Calculated properties

[HSE06] cubic double perovskite Sr2GaTaO6, P replacing O (PO), 1 in 18 (remark: doubtful: the cell's symmetry or starting geometry may have kept it from a lower structure): mean distance between the dopant and its 2 nearest neighbours = 2.392 Å, volumetric strain based on volume per atom = 7.701 %
[r2SCAN] K-Na-Au-Bi compound K3NaAu2Bi2 (Pm), In replacing Au (InAu), 1 in 8 (remark: doubtful: the result may have an error that comes from the set-up or the analysis): mean distance between the dopant and its 2 nearest neighbours = 2.881 Å
[r2SCAN+D3(BJ)] VBr2I (Cmcm), S substituting for Br, 1 in 16: mean distance between the dopant and its 2 nearest neighbours = 2.232 Å
[r2SCAN] barium iridium oxide Ba2Ir3O9 (I23), P replacing O (PO) (site 2 of 2), 1 in 18: mean distance between the dopant and its 2 nearest neighbours = 1.958 Å, volumetric strain based on volume per atom = 0.108 %
[HSE06] α-quartz SiO2, Ge replacing O (GeO), 1 in 18: mean distance between the dopant and its 2 nearest neighbours = 2.386 Å, volumetric strain based on volume per atom = 5.327 %
[r2SCAN] Fr2LiYAt6 (I4/mmm), Te substituting for At, 1 in 18: mean distance between the dopant and its 2 nearest neighbours = 2.923 Å, volumetric strain based on volume per atom = -0.642 %
[r2SCAN] Li3H3N2 (Pm), S replacing N (SN) (4-fold site), 1 in 8: mean distance between the dopant and its 2 nearest neighbours = 2.432 Å, volumetric strain based on volume per atom = 11.34 %
[r2SCAN+D3(BJ)] SbAsS3 (Pnma), Br replacing S (BrS) (2-fold site), 1 in 24: mean distance between the dopant and its 2 nearest neighbours = 2.921 Å, volumetric strain based on volume per atom = 3.949 %
[r2SCAN] inverse perovskite Ti3InN, Sn replacing Ti (SnTi), 16.7% Sn: mean distance between the dopant and its 2 nearest neighbours = 2.776 Å, volumetric strain based on volume per atom = 9.476 %
[r2SCAN] CuHgSeBr (Pmma), Al substituting for Hg (site 2 of 2), 1 in 8: mean distance between the dopant and its 2 nearest neighbours = 2.367 Å, volumetric strain based on volume per atom = 0.141 %
[r2SCAN] Cu2C3S3 (P-1), Al replacing C (AlC) (site 1 of 3), 1 in 12: mean distance between the dopant and its 2 nearest neighbours = 1.943 Å, volumetric strain based on volume per atom = 1.571 %
[r2SCAN] strontium iron tantalum oxide Sr2FeTaO6 (Fm-3m), F replacing O (FO), 1 in 24 (remark: not the ground state; doubtful: the run may have ended in a false, metastable or unconverged electronic or spin state): mean distance between the dopant and its 2 nearest neighbours = 2.104 Å
[r2SCAN] zirconium vanadium gold nitride Zr2VAuN (P4/mmm), Cr replacing vanadium (Cr_V), 12.5% Cr (remark: doubtful: the cells may be in different spin or electronic states, so their differences needn't come from the stated change): mean distance between the dopant and its 2 nearest neighbours = 1.992 Å
[rev-vdW-DF2] SiSTe (P-1), Pb substituting for Si, 1 in 12: mean distance between the dopant and its 2 nearest neighbours = 2.791 Å, volumetric strain based on volume per atom = 1.631 %
[r2SCAN] barium iridium oxide Ba4Ir2O9 (P-3m1), Se replacing O (SeO) (6-fold site), 1 in 18 (remark: doubtful): mean distance between the dopant and its 2 nearest neighbours = 2.474 Å, volumetric strain based on volume per atom = 1.541 %
[r2SCAN] cubic double perovskite Sr2AlNbO6, As replacing O (AsO), 1 in 24: mean distance between the dopant and its 2 nearest neighbours = 2.361 Å, volumetric strain based on volume per atom = 6.788 %
[r2SCAN] lead zirconium titanium oxide Pb2ZrTiO6 (Pmm2), F replacing O (FO) (next to 2 Ti), 16.7% F (remark: doubtful: the cells may differ in a second way, such as a distortion that only some of them made, so their differences needn't come from the stated change): mean distance between the dopant and its 2 nearest neighbours = 2.118 Å
[HSE06] rubidium chloride RbCl3 (P-1), Br replacing Cl (BrCl) (site 2 of 3), 1 in 18: mean distance between the dopant and its 2 nearest neighbours = 2.391 Å
[r2SCAN] T′-La2CuO4, Si replacing O (SiO) (6-fold site), 1 in 20 (remark: doubtful: the cell's symmetry or starting geometry may have kept it from a lower structure): mean distance between the dopant and its 2 nearest neighbours = 1.748 Å, volumetric strain based on volume per atom = 6.692 %
[r2SCAN+D3(BJ)] Hg3ZrSe2Cl6 (P21/c), Ga replacing Hg (GaHg) (site 1 of 2), 8.33% Ga (remark: doubtful: a label or description may not fit the structure that was computed): mean distance between the dopant and its 2 nearest neighbours = 2.538 Å
[r2SCAN] barium titanium vanadium oxide BaTiV2O8 (C2/m), As replacing O (As_O) (site 1 of 3), 1 in 32 (remark: doubtful: a label or description may not fit the structure that was computed): mean distance between the dopant and its 2 nearest neighbours = 2.196 Å
[r2SCAN+D3(BJ)] orthorhombic HgO, Bi replacing Hg (BiHg), 25% Bi (remark: doubtful): mean distance between the dopant and its 2 nearest neighbours = 2.166 Å, volumetric strain based on volume per atom = -3.076 %
[r2SCAN] delafossite LaCuO2, Al replacing Cu (AlCu), 1 in 8: mean distance between the dopant and its 2 nearest neighbours = 1.739 Å, volumetric strain based on volume per atom = -0.957 %
[r2SCAN] barium iron niobium oxide Ba2FeNbO6 (Fm-3m), S replacing O (SO), 1 in 24 (remark: not the ground state): mean distance between the dopant and its 2 nearest neighbours = 2.364 Å, volumetric strain based on volume per atom = 4.959 %
[r2SCAN] tetragonal SrCu2O2 (I41/amd, no. 141), boron dopant on a copper site, 5% B doping: mean distance between the dopant and its 2 nearest neighbours = 1.391 Å, volumetric strain based on volume per atom = -0.633 %
[PBEsol] Ba2DyNbO6 (Fm-3m), Cl substituting for O, 8.33% Cl: mean distance between the dopant and its 2 nearest neighbours = 2.594 Å, volumetric strain based on volume per atom = 9.242 %
[r2SCAN] layered perovskite Sr2RuO4 (I4/mmm), Cl replacing O (ClO) (next to 2 Ru), 25% Cl (remark: doubtful): mean distance between the dopant and its 2 nearest neighbours = 2.703 Å
[r2SCAN] LaInF6 (Fm-3m), Cl substituting for F, 1 in 24: mean distance between the dopant and its 2 nearest neighbours = 2.672 Å
[r2SCAN] Sc3PdAg3O8 (C2/m), Hg substituting for Ag (site 2 of 2), 1 in 6 (remark: doubtful): mean distance between the dopant and its 2 nearest neighbours = 2.004 Å
[PBEsol] barium hafnium iron oxide Ba2HfFeO6 (Fm-3m), Cl replacing O (ClO), 1 in 18: mean distance between the dopant and its 2 nearest neighbours = 2.455 Å, volumetric strain based on volume per atom = 9.074 %
[PBEsol] As2Se5 (Fdd2), Bi substituting for Se (next to 2 As), 1 in 20: mean distance between the dopant and its 2 nearest neighbours = 2.778 Å, volumetric strain based on volume per atom = -8.920 %
[r2SCAN+rVV10] Ge2ZrF8 (C2/m), Cl replacing F (ClF) (site 3 of 3), 1 in 32 (remark: doubtful: the cells may differ in a second way, such as a distortion that only some of them made, so their differences needn't come from the stated change): mean distance between the dopant and its 2 nearest neighbours = 2.665 Å, volumetric strain based on volume per atom = 2.251 %